DFT results

According to r2SCAN+rVV10, cluster of 4 In atoms on Si(111) terminated by a single H on each top Si atom (remark: this method missed its lab check; reactions weren't searched for, so a lower one may exist) has an energy of a surface-bond-breaking form relative to the ground-state intact form of -0.39 eV.

According to RPBE ΔSCF on r2SCAN+rVV10 geometries, a C atom (in C14H16Ru; bonded to H, 2 C and Ru, and to Ru of the surface) of reacted Ru(EtCp)2 (split into C14H16Ru (on Ru) and 2 × H (on Ru)) on clean Ru(0001) (adsorption density 0.99 nm⁻²) (remark: not checked against measurements; other products may be lower) has a C 1s chemical shift ΔE$_b$ against C with H, 2 C and Ru neighbours (the heavy ones at 1.43, 1.43 and 2.18 Å) in Ru(EtCp)2 vapour, corrected by adding the work function of the adsorbate-free substrate of -0.36 eV.